Formula; Symmetry; Functional; Result
monoclinic Al₃AsTe₃; No. 8; r2SCAN+rVV10; "single-axis rms displacement u_rms (Al, 0 K) 0.054 Å; single-axis rms displacement u_rms (As, 0 K) 0.043 Å; single-axis rms displacement u_rms (Te, 0 K) 0.041 Å"
rhombohedral Mg₂MnWO₆; No. 146; r2SCAN+U; "single-axis rms displacement u_rms (Mg, 0 K) 0.050 Å; single-axis rms displacement u_rms (Mn, 0 K) 0.043 Å; single-axis rms displacement u_rms (W, 0 K) 0.027 Å; single-axis rms displacement u_rms (O, 0 K) 0.054 Å"